Computed values

compound, symmetry, system, functional, remark, result
Al₃Sc, "Pm-3m, No. 221", "isolated 1.42 nm thick (111) slab, thickness 6 ML, temperature 300 K, current direction [1-21]", r2SCAN, not checked against measurements, "ballistic conductance divided by width (G_b/W) 6.63 G₀/nm; ballistic conductance per unit cross-sectional area 0.363 ×10¹⁵ S/m²; ballistic conductance per unit area normalised by its bulk value 0.646; conductivity ratio σ/σ_bulk assuming equal, constant relaxation times 0.370"
"stack of MoS2, MoS2 and WS2 (bottom to top) in AbA BcB CbC stacking", -, "registry given bottom first, anions in caps, strained to a shared lattice constant a", LDA, not checked against measurements, out-of-plane distance between the interfacial atomic planes of layers 1 and 2 from the bottom 2.892 Å; out-of-plane distance between the interfacial atomic planes of layers 2 and 3 from the bottom 2.935 Å
"7.6×10²⁰ cm⁻³ P-doped SiC (polytype 3C, F-43m, Si-site dopant fraction 1.56%)", -, "neutral dopants arranged periodically, fixed undoped r2SCAN cell, without spin-orbit interaction", r2SCAN, not checked against measurements, "doped-to-undoped band velocity ratio at the Fermi surface, corrected for supercell band folding 0.99; spectral weight retained by the unfolded band at E_F 99 %; P contribution to the band at the Fermi level 3.0 %; Fermi-surface band character from the original atom on the dopant site, before substitution 1.1 %"
a free-standing (10-10) film of 5 cation layers cut from wurtzite (P63mc) ZnO, -, bare, one-shot HSE06 on r2SCAN+rVV10 orbitals and geometries, this method missed its lab check; the k-mesh can miss a band edge, IE from the bulk valence band edge (two-face mean) 7.33 eV
monoclinic HfO₂, "P2₁/c, No. 14", interstitial Co, r2SCAN with HSE06 band edges, a lower state may be missing; such peaks were too low in GaN, emission peak energy for radiative hole capture in charge state +1 1.85 eV
amorphous indium gallium zinc oxide with an atomic ratio of In:Ga:Zn = 2:1:1, -, "O atom (bonded to 1 In, 1 Ga and 1 Zn; 3.61 Å from the defect) at an O vacancy (charge +2; the missing O was bonded to 3 In and 1 Zn; nearest metals In at 2.2 Å, In at 2.2 Å, In at 2.4 Å, Zn at 2.9 Å and In at 3.6 Å)", r2SCAN, "not checked against measurements; a learned potential made the glass; includes a lasting rearrangement of the glass; without the cell's charged background, about 0.2 eV higher per unit of positive charge; with the core hole its sign may differ", initial-state O 1s core-level shift (CLS) from the mean O binding energy in the defect-free film -0.19 eV; initial-state O 1s core-level binding energy shift relative to the same atom in the defect-free structure 0.19 eV
polar Pca2₁ phase of ZrO₂ with 6.25 cat.% Y and 6.25 cat.% Ta, -, "(001)-oriented film, ε = 0% (biaxial), one Zr₂₈Y₂Ta₂O₆₄ special quasirandom structure, monodomain, x1 along the long cell axis, x3 along P referenced to fluorite", r2SCAN, not checked against measurements, piezoelectric stress coefficient e33 -1.52 C/m²; piezoelectric stress coefficient e31 -2.05 C/m²; piezoelectric stress coefficient e32 -1.88 C/m²; piezoelectric stress coefficient e15 -0.31 C/m²; piezoelectric stress coefficient e24 0.77 C/m²
α-quartz SiO₂(0001) with a surface F density of 9.7 nm⁻², -, "etch step (*O)2SiF2 + CHF3(g) → (*O)SiF3 + *OCHF2 (CHF3 breaking the Si-O back bond), in-plane cell area of 1.44 nm²", HSE06-D3(BJ)//r2SCAN+rVV10, r2SCAN+rVV10 missed its lab check on barriers, energy barrier from the adsorbed reactants to the transition state 3.25 eV; barrier height relative to the separated reactants 3.11 eV; reverse barrier 1.71 eV; overall energy barrier (largest rise from any state to a later one) 3.25 eV
"(010)-oriented α-phase MoO₃ (initially adsorbate-free) with 2 F substituted per O removed, at 5.4 O removed per nm²", -, cell area 1.29 nm², r2SCAN+rVV10, "a rebuilt layer, which a real surface needn't reach; from a provisional projection; the slab may be too thin", mean ICOHP for F-Mo pairs where the added F binds to 1 Mo -5.35 eV; ICOBI-derived mean bond order of F–Mo bonds formed by added F having 1 Mo in the first coordination shell 0.67
hydroxylated m-ZrO₂(-111) slab carrying 4.5 bridging OH per nm², -, "reaction MoCl5 → MoCl4* + Cl* at a full inhibitor layer of acetic acid (bound by AcOH + OH* → C2H3O2* + H2O; 4.5 per nm²), 10 Pa gas pressure, 1.33 nm² cell", transition-state theory on HSE06-D3(BJ)//r2SCAN+rVV10, "not checked against measurements; a higher saddle may lie on the way; a surface atom is drawn up, over an unknown barrier; an unconfirmed saddle; other bonds change too; with estimated vibrations", log10(k_−1/s⁻¹) for the reverse step at 400 °C -4.8
InGaZnO₄ in the amorphous state, -, "Ga atom (bonded to 4 O; 2.32 Å from the defect) at an O vacancy holding two H (charge +2; as one H on metal and a hydroxyl; the missing O was bonded to 3 In and 1 Ga; nearest metals In at 2.1 Å, In at 2.2 Å, Ga at 2.3 Å, In at 2.4 Å and Ga at 3.4 Å)", r2SCAN, "not checked against measurements; a learned potential made the glass; without the cell's charged background, about 0.2 eV higher per unit of positive charge; with the core hole its sign may differ", initial-state Ga 1s core-level shift (CLS) from the mean Ga binding energy in the defect-free film 0.44 eV; initial-state Ga 1s core-level binding energy shift relative to the same atom in the defect-free structure 0.12 eV
bare W(110) slab, -, "reaction Hf(MeCp)2Me(OMe) → Hf(MeCp)2(OMe)* + Me* (Hf(MeCp)2Me(OMe) = methoxo(methyl)bis(methylcyclopentadienyl)hafnium) at a full inhibitor layer of butylphosphonic acid (bound by BuPO3H2 → PC4H10O3* + ½ H2; 5.4 per nm²), less one molecule per cell,, 10 Pa gas pressure, 1.48 nm² cell", transition-state theory on r2SCAN+rVV10, "not checked against measurements; from a constrained structure, not a true saddle; the inhibitors move aside, over an unknown barrier; the reference layer relaxed to a lower form; with estimated vibrations", "log10 of the first-order pre-exponential factor for reaction of the adsorbed species in s⁻¹ at 250 °C 9.7; log10 k_fwd (k_fwd in s⁻¹, adsorbed reactant) at 250 °C -49.8"
4H-SiC(0001) surface with one OH group bonded to each topmost Si, -, "aniline adsorbed, 10 Pa gas pressure, 0.98 nm² cell", transition-state theory on r2SCAN+rVV10, not checked against measurements; on the hexagonally stacked one of this polytype's two terraces, "base-10 logarithm of the equilibrium fractional coverage of the intact adsorbate at 250 °C, without reactions -7.5"
CH3C(O)NC adsorbed on Ni(111), -, -, r2SCAN+rVV10//rev-vdW-DF2, the same calculation in rev-vdW-DF2 missed its lab check, "E_f (vs. CH₄(g), NH₃(g), H₂O(g), H₂(g)) 3.93 eV"
Mo, Im-3m, "Ni on Mo's site at the 1/2⟨111⟩ 71° mixed dislocation, Burgers vector 1/2⟨111⟩, line along ⟨111⟩, glide plane (110), one defect per 8.1 Å of line", r2SCAN on PBEsol geometries, this method missed its lab check in other metals, "defect–dislocation interaction energy, with attraction counted as positive 1.42 eV"
gas-phase DI channel e⁻ + SbBr₃ → 2e⁻ + SbBr₂⁺ + Br, -, -, ωB97M-V//ωB97X-D3(BJ), not checked against measurements, reaction threshold energy from thermochemistry at 0 K 10.78 eV
InP, "F-43m, No. 216", "(111)[11-2] shear at a constant hydrostatic pressure of 4 GPa, other stress components relaxed, stress and strain relative to the hydrostatic state", r2SCAN, not checked against measurements, ideal shear strength τ_max (first peak of true stress vs. strain) 3.88 GPa; shear strain (engineering) at peak stress 31.5 %
Ir(111) (clean surface), -, "C atom (bonded to O and 2 C, and to Ir of the surface; C-O 1.39 Å, C-C 1.49 to 1.53 Å, C-surface Ir 2.15 Å) of intact adsorbed hexafluoroacetylacetone (enol), at a coverage of 0.98/nm²", PBEsol ΔSCF on r2SCAN+rVV10 geometries, "its lab check passed, but had no case like this", carbon 1s electron binding energy below the Fermi level after calibration against a single experimental peak 285.52 eV
single Ru atom on free-standing graphene with a one-ring six-atom hole, -, -, rev-vdW-DF2 on r2SCAN+rVV10 geometries, the same calculation in r2SCAN+rVV10 missed its lab check, "binding energy at the most stable site, relative to the free atom (positive = bound) 8.33 eV; ΔE at the most stable site, relative to an adatom on the defect-free sheet -6.51 eV"
amorphous TiO2, -, "reaction Ti-O + H2 → Ti-H + H-O of one molecule with one Ti-O bond, at one 1.92 Å bond picked as typical, with the attacked Ti bonded to 6 O, and the leaving O to 3 Ti at angles of 97° and 155° to the bond", PBE0-D3(BJ) on r2SCAN+rVV10 geometries, not checked against measurements; a learned potential made the glass; other bonds change too; the search is unsure in glasses with a metal, E(pre-reaction complex) − E(empty glass) − E(free molecule) 0.66 eV
isolated neutral H–Fe diatomic system, -, "lowest-energy state found, separate α and β spatial orbitals", scalar-relativistic Hartree-Fock, unlike r2SCAN's, twice the total spin projection (2S_z) at 1.2 Å 5; twice the total spin projection (2S_z) at 1.3 Å 5
YBi₂Cu₂O₄Se₂, "I4/mmm, No. 139", r2SCAN-relaxed structure, r2SCAN + SOC, -, "(ρ₀λ)_a, constant mean free path 32.8 ×10⁻¹⁶ Ω m²; product of bulk resistivity and electron mean free path for current along c, with constant mean free path 984 ×10⁻¹⁶ Ω m²; ρλ product (constant mean free path, from the direction-averaged conductivity) 48.4 ×10⁻¹⁶ Ω m²"
scandium-doped wurtzite GaN (16.7% of cation sites), -, "(0001) growth plane, +1% biaxial strain, one quasi-random Ga₄₀Sc₈N₄₈ simulation cell, free of domain walls", r2SCAN+rVV10, this method missed its lab check, "d33,f along the film normal 4.99 pm/V"
isolated neutral Ga–Rh diatomic system, -, "lowest electronic state found, interaction energy divided by the bare nuclear Coulomb repulsion", scalar-relativistic r2SCAN, not checked against measurements, screening function at r = 0.7 Å 0.0217; screening function at r = 0.8 Å 0.0149; screening function at r = 0.9 Å 0.0105; screening function at r = 1 Å 0.00732; screening function at r = 1.1 Å 0.00507; screening function at r = 1.2 Å 0.00343
amorphous indium gallium zinc oxide with an atomic ratio of In:Ga:Zn = 1:3:2, -, "O atom (bonded to 1 In and 3 Ga; to 3 Ga without the defect; 2.40 Å from the defect) at an O vacancy holding two H (charge +2; as one H on metal and a hydroxyl; the missing O was bonded to 2 In and 1 Ga; nearest metals Ga at 1.9 Å, In at 2.1 Å, In at 2.2 Å, Ga at 3.2 Å and Ga at 3.2 Å)", HSE06 on r2SCAN geometries, such values missed their lab check; a learned potential made the glass, ¹⁷O QCC (C_Q) 3.70 MHz
the gas-phase dissociative electron attachment e⁻ + As(NMe2)3 → As(NMe2)2⁻ + NMe2, -, -, ωB97M-V//ωB97X-D3(BJ), not checked against measurements, reaction threshold energy from thermochemistry at 0 K 1.57 eV
H-terminated Si₀.₅Ge₀.₅(100)-(2×1) (one H per dimer atom), -, "reaction Si-H* + HfCl4 → Si-Cl* + HfHCl3, supercell area of 1.22 nm²", r2SCAN+rVV10, this method missed its lab check on barriers; one random arrangement of the alloy, E_a from the adsorbed state 1.16 eV; TS energy relative to separated reactants 0.65 eV
amorphous indium gallium zinc oxide with an atomic ratio of In:Ga:Zn = 2:1:2, -, "Zn atom (bonded to 4 O at 1.91 to 1.99 Å), defect-free quenched configuration #1", r2SCAN, such values missed their lab check; a learned potential made the glass, ⁶⁷Zn quadrupolar coupling constant C_Q -10.0 MHz; quadrupole asymmetry parameter η 0.44
amorphous indium gallium zinc oxide with an atomic ratio of In:Ga:Zn = 1:1:2, -, O atom (of those within 4 Å) whose 1s level changes most at an O vacancy holding one H (charge -1; with two electrons trapped on metals), HSE06 on r2SCAN geometries, such values missed their lab check; a learned potential made the glass; most sites may ionize in a larger cell; most sites include a lasting rearrangement of the glass; most sites are probably less stable than at charge +1, mean magnitude of the ¹⁷O quadrupolar coupling constant C_Q over 13 sites 3.80 MHz; smallest absolute ¹⁷O quadrupole coupling constant C_Q among 13 sites 2.06 MHz; maximum magnitude of the ¹⁷O quadrupolar coupling constant C_Q over 13 sites 5.60 MHz; SD (1σ) of abs(C_Q) for ¹⁷O over 13 sites 1.20 MHz
"Ru(0001), with a quarter layer of O in hcp hollows (2×2)", -, "C atom (in CH3; bonded to 3 H, and to Ru of the surface) of the adsorbed product of the step Pt(MeCp)Me3 → Pt(MeCp)Me2* + Me*, coverage 0.99 per nm²", r2SCAN on r2SCAN+rVV10 geometries, the product may have lower forms, "Bader effective charge of carbon in the ground state -0.28 e; QTAIM charge of C in the presence of the core hole, including the hole's charge -1.13 e; core-hole-induced increase in the adsorbate's Bader electron count (overestimates CT) 0.70"
"atomic N adsorbed on TiN(111), with a full layer of NH in the places of the next N", -, surface coverage 1.08 /nm², rev-vdW-DF2, an idealized termination; a bond of the surface opens, length of the shortest adsorbate-to-surface N-Ti bond 2.00 Å
reaction Si2H6* → SiH3SiH2* + H* on Ni/Si-terminated NiSi(111) precovered with 1.9 acac per nm², -, "1.54 nm² cell, acac: acetylacetonate", r2SCAN+rVV10//rev-vdW-DF2, not checked against measurements, ΔE_rxn (species adsorbed separately) -1.25 eV